Simulation summary

compound  space group  case  functional  remark  result
NbWB2  Amm2  -  PBEsol  doubtful: it relaxed to a cell whose proportions differ from the given one's by over 8%  mean density of states in a window of roughly ±0.4 eV centred on EF 0.350 states/eV per atom
CFN  Pmmn  at 1.5 GPa  PBEsol+D3(BJ)  -  effective mass of electrons 0.69 m0
InAu2SnBi  C2/m  -  MACE-MPA-0 (machine-learned potential)  without LO-TO splitting  ω_max(Γ) 139 cm^-1
Ca2HgO2I2  C2/m  using the Ca2HgO2Br2 cell parameters  PBEsol  -  effective mass of electrons 0.43 m0